DFT results

## Rh2CoIn intermetallic in I4/mmm
vdW-DF2 results
atomic volume: 16 Å³/atom

## SC16 aluminium arsenide, lattice fixed to that of GaAs
r²SCAN results
calculated band gap: 0.8 eV
experiment: unstrained AlAs (zinc blende, F-43m): band gap = 2.15 eV (300 K, indirect)

## BeZnSeTe in P2221
r²SCAN results
atomic volume: 23 Å³/atom

## Ga7N2P5 in I-4m2
r²SCAN results
electron band mass: 0.13 m_0